Computed values

Ag2AsTeS4 [P1] / r2SCAN+rVV10 / volume 24.8 Å3/atom
vanadium(II) phosphate [P21/c] / r2SCAN+U / d_NN(P–O) 1.53 Å / d_NN(V–O) 2.08 Å